First-principles data

Task: estimate the DD-PBE0 on HSE06 geometries result for the Ir_{Zn} defect in zincite (ZnO) (charge +2, spin 1/2, about Cs symmetry, nucleus: O with 4 Zn at 1.94 to 1.98 Å, 3.93 Å from the atom with the most spin) (remark: sensitive to the k-mesh; rough, as it's sensitive to the k-mesh).
Answer: ¹⁷O A_iso -3.71 MHz and anisotropic part b of the ¹⁷O hyperfine interaction (A∥ = a_iso + 2b) -1.15 MHz